First-principles data

YTi2Mn3 (P4/mmm)
functional: PBEsol
lowest optical-branch frequency at the BZ center (negative for an imaginary mode): 82.95 cm⁻¹

fergusonite LaNbO4 (C2/c), +2% biaxial strain in the (010) plane, other dimensions held
functional: r2SCAN
lowest optical-branch frequency at the BZ center (negative for an imaginary mode): 100.1 cm⁻¹
average high-frequency dielectric constant: 4.326
static refractive index n(0) averaged over directions: 2.080
experiment: unstrained LaNbO4 (C2/c): refractive index = 2.2 (at 589 nm, greatest principal value)

Fe2GeS4 (I-42m)
functional: r2SCAN
lowest optical-branch frequency at the BZ center (negative for an imaginary mode): 116.2 cm⁻¹

CaF2-type FeSi2
functional: WC
lowest optical-branch frequency at the BZ center (negative for an imaginary mode): 305.5 cm⁻¹

W4Se5STe2 (P1)
functional: r2SCAN+D3(BJ)
lowest optical-branch frequency at the BZ center (negative for an imaginary mode): 88.33 cm⁻¹

Cs2PoBrCl5 (I4mm), under biaxial strain of +1% in the (100) plane
functional: r2SCAN
lowest optical-branch frequency at the BZ center (negative for an imaginary mode): 30.58 cm⁻¹
average high-frequency dielectric constant: 3.067
static refractive index n(0) averaged over directions: 1.751

WSi2 (Fddd)
functional: r2SCAN
lowest optical-branch frequency at the BZ center (negative for an imaginary mode): 168.9 cm⁻¹

TaSnSe2 (P-6m2), -0.75% [1-100] uniaxial strain
functional: PBEsol
lowest optical-branch frequency at the BZ center (negative for an imaginary mode): 28.97 cm⁻¹